Calculated properties

compound; system; theory; remark; gallium-71 quadrupolar coupling C_Q [MHz]
am-InGaZnO4; "Ga atom (bonded to 4 O; 3.71 Å from the defect) at an O vacancy (charge +2; the missing O was bonded to 2 In, 1 Ga and 1 Zn; nearest metals Zn at 2.5 Å, In at 2.5 Å, Ga at 2.7 Å, In at 2.8 Å and Zn at 3.1 Å)"; LAK on r²SCAN geometries; "such values missed their lab check; a learned potential made the glass"; 21.1